According to HSE06+D3, NaAuCO₃ (Cmmm) has a calculated E_g (direct) of 1.46 eV and a calculated density of 6.20 g/cm³. According to hybrid DFT (HSE06), CaTiS₂ (R3̄m) has a calculated E_g (direct) of 1.48 eV. According to hybrid DFT (HSE06), AgAuSe (Imma) has a calculated E_g (direct) of 3.43 eV and a calculated density of 3.61 g/cm³. According to hybrid DFT (HSE06), Cs₂SnO₂S (Cmcm) has a calculated E_g (direct) of 3.63 eV. At the PBE0 level, CsHfF₅ (Amm2) shows a calculated E_g (direct) of 9.47 eV, a calculated density of 3.91 g/cm³ and an energy relative to competing phases of 44 meV/atom. According to vdW-DF-cx, ZrAs₂S₅ (C2) (treated as non-magnetic) has a calculated E_g (direct) of 0.87 eV. At the hybrid DFT (HSE06) level, NaAg₂F₃ (R3̄m) shows a calculated E_g (direct) of 2.42 eV. At the hybrid DFT (HSE06) level, CsNaSn2 (I41/acd) shows a calculated E_g (direct) of 1.38 eV. At the hybrid DFT (HSE06) level, Y2Cr2O7 (I41/a) shows a calculated E_g (direct) of 2.31 eV and a calculated density of 5.38 g/cm³. According to hybrid DFT (HSE06), Li₂Ba₂BeSi₅O₁₄ (P2₁) has a calculated E_g (direct) of 6.48 eV. At the hybrid DFT (HSE06) level, Sb₃AsS₆ (P1̄) shows a calculated E_g (direct) of 2.47 eV. At the hybrid DFT (HSE06) level, Na₂CoP₂O₇ (sodium cobalt pyrophosphate) (C2/c) shows a calculated E_g (direct) of 4.93 eV and a calculated density of 3.32 g/cm³.